Simulation summary

When the reaction ZrCl4 → ZrCl3* + Cl* (dissociative adsorption) on bare m-HfO2(-111) (surface supercell of 1.31 nm²) is calculated with rev-vdW-DF2//r²SCAN+rVV10 (remark: not checked against measurements), the adsorption energy before reaction (negative if bound) is -2.89 eV and the energy of the product relative to the separated reactants is -2.61 eV.
When the reaction CO* → C* + O* on Ru/Si-terminated CsCl-type RuSi(110) is calculated with r²SCAN+rVV10//rev-vdW-DF2 (remark: not checked against measurements), the Δ_rE for separately adsorbed species is 0.80 eV.
When the gas-phase Al(CH3)2Cl + SiHCl3 silylation product complex before separation into Al(SiCl3)(CH3)2 and HCl (spin multiplicity 1) is calculated with ωB97X-D3(BJ), the distance between the H and Cl atoms that become bonded in the reaction is 1.31 Å and the MBO(H–Cl) for the bond formed during the reaction is 0.87.
When the reaction Si-CH3 + HCl → Si-Cl + CH4 of one molecule with one Si-CH3 bond in a-SiC:H (42 at.% H, Si40C44H60) (arithmetic mean across 3 typical bonds) is calculated with rev-vdW-DF2 on r²SCAN+rVV10 geometries (remark: barely checked against measurements; the glass is a bond-switching model; probably about 0.2 eV too low, to judge by coupled cluster on molecules; at some sites a higher saddle may lie on the way), the ΔE‡ (relative to the separated gas molecule and glass) is 1.35 eV and the activation energy E_a from the lowest-energy pre-reaction state at the bond is 1.16 eV.
When the reaction SiHCl(g) + H* → SiH2Cl* (insertion in a surface bond) at a surface Si atom on H-covered Si(001)-2×1 (2.36 nm² cell) is calculated with ωB97M-V//r²SCAN+rVV10 (remark: not checked against measurements), the adsorption energy before reaction (negative if bound) is -0.72 eV and the energy of the product relative to the separated reactants is -2.24 eV.
When a C atom (in C9H15Pt; bonded to H, 2 C and Pt; one of 3 alike) of the adsorbed product of the step Pt(MeCp)Me3 → C9H15Pt* + H* (Pt(MeCp)Me3 dissociates at a C-H bond of the ring's methyl) on Ir(111), with a quarter layer of O in fcc hollows (2×2) (coverage 0.98 per nm²) is calculated with r²SCAN ΔSCF on r²SCAN+rVV10 geometries (remark: not checked against measurements; the product may have lower forms), the core-level C 1s binding-energy shift (relative to C bonded to H, 2 C and Pt in gaseous Pt(MeCp)Me3, 1.43, 1.43 and 2.33 Å from its heavy neighbours, after adding the adsorbate-free surface's work function) is 0.29 eV, the initial-state part of the C 1s shift (relative to C bonded to H, 2 C and Pt in gaseous Pt(MeCp)Me3, 1.43, 1.43 and 2.33 Å from its heavy neighbours, after adding the adsorbate-free surface's work function) is 2.07 eV and the final-state (screening) part of the C 1s shift (relative to C bonded to H, 2 C and Pt in gaseous Pt(MeCp)Me3, 1.43, 1.43 and 2.33 Å from its heavy neighbours, after adding the adsorbate-free surface's work function) is -1.78 eV.
We ran r²SCAN with a full core hole on an O atom (neighbours In at 2.04 Å (which has 5 O), In at 2.14 Å (5 O), In at 2.17 Å (6 O)) in amorphous In-Ga-Zn oxide (In:Ga:Zn = 10:1:1) (defect-free, quenched sample 4, 1 eV broadening, energy scale calibrated to ZnO's measured peak) (remark: not checked against measurements; a learned potential made the glass) and found that its σ_peak (O K-edge absorption, 1st of 3 peaks) is 1.08 Mb, its O K-edge XAS peak cross-section (peak 2 of 3) is 0.76 Mb and its photoabsorption cross-section σ at the 3rd of 3 O K-edge peaks is 0.39 Mb.
We ran LDA on rocksalt-structured GaN with 8.33% of its cation sites taken by Li and 8.33% by Nb (zero pressure, one Ga40Li4Nb4N48 SQS) (remark: not checked against measurements) and found that its cell parameter a is 4.211 Å.
When F interstitial migration in niobium trialuminide (I4/mmm) (slowest direction, parallel to [001]) is calculated with PBEsol + harmonic transition-state theory on rescaled r²SCAN geometries and vibrations (remark: not checked against measurements; a lower path may have been missed; the barrier differs much at the rougher settings that chose the path), the log10 diffusivity (m²/s, T = 100 °C) is -20.0, the log10 diffusivity (m²/s, T = 400 °C) is -13.9, the log10 diffusivity (m²/s, T = 800 °C) is -11.1, the Arrhenius activation energy E_a of diffusion at 400 °C is 1.01 eV and the log10 of the diffusion pre-exponential factor D_0 (m²/s) at 400 °C is -6.4.
We ran r2SCAN on ZrHg3 (Pm-3m) (remark: the lattice has imaginary phonons at 295 K in one or more functionals) and found that its unit-cell edge length a is 4.409 Å. Measurements on it find a = 4.365 Å (ordered Cu3Au type).
We ran HSE06 on wurtzite AlN:Mg,Zr (12.5 cation% Mg, 12.5 cation% Zr, substituted only in every second basal plane) (variable-cell relaxation to zero stress, Al36Mg6Zr6N48 supercell) (remark: this method missed its lab check) and found that its computed E_g (counting any defect levels) is 3.58 eV.
We ran LAK on r²SCAN geometries on an O atom (bonded to 2 In and 2 Zn; 3.58 Å from the defect) at an O vacancy (charge +2; the missing O was bonded to 4 In; nearest metals In at 2.3 Å, In at 2.3 Å, In at 2.3 Å, In at 2.5 Å and In at 3.3 Å) in amorphous indium-zinc oxide (1:1 In:Zn) (remark: such values missed their lab check; a learned potential made the glass; the structure isn't a minimum in HSE06; includes a lasting rearrangement of the glass) and found that its ¹⁷O quadrupole coupling C_Q (eQV_zz/h) is 2.91 MHz.
When Hf0.5Zr0.5O2 with the monoclinic P21/c structure, Bi acceptors on 12.5% of the cation sublattice, O-site vacancies (3.12%) providing charge compensation (zero pressure, one Hf14Zr14Bi4O62 SQS) is calculated with r²SCAN+rVV10, the monoclinic cell angle is 98.8 degrees and the cell volume divided by the number of cation sites is 36.04 Å^3.
We ran LDA on CaTiO3 (perovskite, 8 f.u. cell, 6 Sn in place of Ti) (one special quasirandom structure, stress-free, space group P21, pseudo-cubic axes ordered a ≤ b ≤ c) (remark: not checked against measurements) and found that its lattice parameter along the a axis is 3.870 Å, its unit-cell edge length b is 3.881 Å, its c-axis lattice constant is 3.883 Å, its volume per f.u. is 58.28 Å^3, its average bond angle at anions shared by neighboring octahedra is 146.6 degrees and its maximum deviation of the cell angles from 90° is 1.9 degrees.
We ran r²SCAN with a full core hole on an O atom (neighbours Ga at 1.90 Å (which has 4 O), In at 2.13 Å (5 O), In at 2.14 Å (5 O); 2.67 Å from the defect) at an O vacancy (charge 0; the missing O was bonded to 1 In, 1 Ga and 1 Zn; nearest metals In at 1.8 Å, Zn at 1.9 Å, Ga at 2.3 Å, In at 2.9 Å and In at 3.5 Å) in amorphous InGaZnO4 (remark: such values missed their lab check; a learned potential made the glass) and found that its chemical shift of the O K absorption edge onset vs. the same atom with the defect absent is 0.16 eV and its O K-edge absorption centroid shift relative to the same atom without the defect is -0.07 eV.
When the Cr(Al) defect in aluminum antimonide (F-43m) is calculated with HSE06 (remark: this method missed its lab check), the lowest stable charge state is -2 e.
We ran PBEsol ΔSCF on r²SCAN+rVV10 geometries on a Cl atom (bonded to Si, and to Mo of the surface; one of 3 alike) of intact adsorbed SiCl4 on clean Mo(110) (coverage = 0.89/nm2) (remark: not checked against measurements; at best metastable, as a reacted form is lower) and found that its Cl 2p3/2 binding energy shift relative to Cl bonded to Si in gas-phase SiCl4 (work function of the adsorbate-free surface added) is -1.27 eV.
We ran HSE06 on r²SCAN geometries on an O atom (bonded to 1 In and 3 Zn; 3.71 Å from the defect) at an O vacancy (charge 0; the missing O was bonded to 3 In; nearest metals In at 1.3 Å, In at 2.2 Å, In at 3.0 Å, Zn at 3.3 Å and In at 3.3 Å) in amorphous InGaZnO_x (In/Ga/Zn molar ratio 5/1/6) (remark: such values missed their lab check; a learned potential made the glass; includes a lasting rearrangement of the glass) and found that its ¹⁷O quadrupole coupling C_Q (eQV_zz/h) is -1.34 MHz.
When an extra Al atom in fluorosilicate glass (SiOF) with 7% F (in the 0 charge state, mean over the most stable site of each cell) is calculated with r2SCAN (remark: this method missed its lab check; the glass is a bond-switching model), the NN distance around Al is 1.68 Å.
We ran transition-state theory on r²SCAN+rVV10 on the reaction O-H* + HfCl4 → O-HfCl3* + HCl at a full inhibitor layer of acetic acid (bound by AcOH + OH* → C2H3O2* + H2O; 3.4 per nm²), less one molecule per cell, on amorphous SiO2 with 4.1 OH per nm² (1.45 nm² cell, gas at 10 Pa) (remark: not checked against measurements; one patch of a glass that a learned potential made; the slab has a lower form; with estimated vibrations) and found that its Arrhenius E_a of the reaction from the adsorbed state at 250 °C is 0.76 eV, its lg(A/s⁻¹) for the forward reaction of the adsorbed reactant, T = 250 °C is 13.1, its log10 of the forward rate constant from the adsorbed state (s⁻¹) at 250 °C is 5.8, its log10 of the rate constant of the reverse reaction in s⁻¹ at 250 °C is 10.8 and its log10 of the reaction probability per impingement at T = 250 °C is -0.2.
When thermal ALD of TiSi2 on Si-terminated C49-TiSi2(021) (axes a < c < b) from TiI4, then SiH4, then H2 (doses: 10 Pa for 2 s then 100 Pa for 10 s then 100 Pa for 10 s, with 5 s purges) is calculated with a mean-field microkinetic model on r²SCAN+rVV10//rev-vdW-DF2 (worse than guessing on published processes) (remark: this model missed its lab check; some by-products' volatility is assumed; no growth of TiSi2; that may be false, as this functional puts deposition too far uphill; not yet steady), the net per-cycle Si growth at 100 °C is 0.0053 atoms/nm² and the net per-cycle Ti growth at 100 °C is 0.00 atoms/nm².
We ran r2SCAN on an O atom (bonded to 1 In and 2 Ga; 2.42 Å from the defect) at an O vacancy holding two H (charge 0; as two H on metals; the missing O was bonded to 1 In and 2 Ga; nearest metals Ga at 1.8 Å, In at 2.2 Å, Ga at 2.5 Å, Ga at 2.9 Å and Ga at 3.5 Å) in amorphous indium-gallium oxide (3:1 In:Ga) (remark: not checked against measurements; a learned potential made the glass; with the core hole its sign may differ) and found that its O 1s binding energy shift in the initial-state approximation, relative to the O mean in the pristine film is 0.18 eV and its defect-induced initial-state shift in the O 1s binding energy of the same atom is 0.06 eV.
We ran LC-ωPBE-D3(BJ)/SMD//B3LYP-D4 on the cleavage of the W–O bond by aqueous OH⁻ in the WO2(OH)-OWO2OH cluster model of WO3 (1 further explicit water, etchant at 1 mol/L, hydrolysis) (remark: this method missed its lab check; the metal has fewer neighbors than in many solids, so may react far more easily than its film; the metal may hold too few waters; with so few waters the separated reactants lie too high, so the etchant seems too reactive; ωB97M-V's barriers on metals are below measured ones; forms with a further bridge, which can be much lower, were left out) and found that its effective activation Gibbs energy at 25 °C (maximum rise above the lowest preceding minimum, reactants included) is 9.3 kJ/mol and its log10 of the per-bond transition state theory rate in s⁻¹ at 25 °C in 1 M etchant is 11.2.
When the reaction Hf(NMe2)4 → C8H23HfN4* + H* (by C-H scission; Hf(NMe2)4 = tetrakis(dimethylamido)hafnium) at a full inhibitor layer of methanethiol (bound by MeSH → CH3S* + ½ H2; 6.3 per nm²) on clean Ru(0001) (1.57 nm² periodic slab, gas held at 10 Pa) is calculated with transition-state theory on optB88-vdW//r²SCAN+rVV10 (remark: not checked against measurements; assumes that the H is carried off; with estimated vibrations), the log10 of the net rate per site in s⁻¹ at 150 °C, ignoring competing reactions is -20.1, the log10 of the net rate per site in s⁻¹ at 250 °C, ignoring competing reactions is -17.6 and the log10 of the net rate per site in s⁻¹ at 350 °C, ignoring competing reactions is -15.8.
When an O atom (bonded to 4 In at 2.07 to 2.33 Å) in amorphous InGaZnO_x (In/Ga/Zn molar ratio 3/1/1) (defect-free, melt-quenched sample 1) is calculated with HSE06 on r²SCAN geometries (remark: such values missed their lab check; a learned potential made the glass), the ¹⁷O quadrupole coupling C_Q (eQV_zz/h) is -1.92 MHz.
We ran optB88-vdW//rev-vdW-DF2 on the reaction SiCl3F* → SiCl2F* + Cl* on Si-terminated hexagonal MoSi2(10-11) (remark: the same calculation in rev-vdW-DF2 missed its lab check) and found that its energy barrier for the surface reaction from the adsorbed initial state is 0.87 eV and its energy of the activated complex relative to the reactant in the gas phase is 0.35 eV.
When the reaction Ta(CH3O)2(NH)* → Ta(CH3O)(NH)* + CH3O* on N-terminated ε-TaN(10-11) is calculated with RPBE//rev-vdW-DF2 (remark: an earlier saddle may be higher), the energy barrier for the surface reaction from the adsorbed initial state is 1.22 eV.
We ran scalar-relativistic PBE0 on a free pair of neutral zinc and technetium atoms (zero of energy at infinitely separated atoms, lowest electronic state obtained) (remark: not checked against measurements) and found that its energy relative to the separated atoms at R = 1.3 Å is 35.92 eV, its energy relative to the separated atoms at R = 1.4 Å is 23.74 eV, its energy relative to the separated atoms at R = 1.5 Å is 15.35 eV, its energy relative to the separated atoms at R = 1.6 Å is 9.772 eV, its energy relative to the separated atoms at R = 1.8 Å is 3.730 eV and its energy relative to the separated atoms at R = 2 Å is 1.242 eV.
When an isolated pair of neutral Cs and Ir atoms (lowest electronic state found, relative to the separate atoms) is calculated with scalar-relativistic r²SCAN (remark: not checked against measurements), the energy relative to the separated atoms at R = 0.4 Å is 8891.8 eV, the energy relative to the separated atoms at R = 0.45 Å is 6193.1 eV, the energy relative to the separated atoms at R = 0.5 Å is 4469.4 eV, the energy relative to the separated atoms at R = 0.6 Å is 2487.0 eV, the energy relative to the separated atoms at R = 0.7 Å is 1434.7 eV and the energy relative to the separated atoms at R = 0.8 Å is 858.1 eV.
We ran optB88-vdW//rev-vdW-DF2 on dissociation of adsorbed Co(cyclo[C(CHCH3)CHCHCHCH]) into Co* and cyclo[C(CHCH3)CHCHCHCH]* on Co(0001) (remark: the same calculation in rev-vdW-DF2 missed its lab check) and found that its energy barrier for the surface reaction from the adsorbed initial state is 0.18 eV.
We ran r2SCAN on Sb on the Si site at the (111) twin boundary in MnP-type NiSi (solute coverage of one atom per 1.14 nm²) (remark: not checked against measurements; the cut leaves faces that lie above the crystal's plain ones) and found that its Δ(2γ_int) per solute atom in the Rice-Wang model, solute at its most stable site on either fracture surface (negative = embrittling) is -1.87 eV, its areal change in separation energy caused by the solute, for the most favorable site on either fracture surface is -0.26 J m⁻² and its FS segregation energy of the solute from a substitutional site in bulk NiSi, minimum-energy site on either fracture surface (negative = bound) is -2.39 eV.
We ran r²SCAN-D4/SMD//B3LYP-D4 with no outer waters on aqueous complex formation ([Zn(H2O)6]^2+ + C6H5O^- = [Zn(C6H5O)(H2O)5]^+ + H2O) (ligand, in any protonation state: phenolate) (remark: the same calculation in ωB97M-V/SMD missed its lab check; the method's mean absolute error on like measurements is 8.8 log units) and found that its log10 of the complex formation constant at 25 °C is 7.8.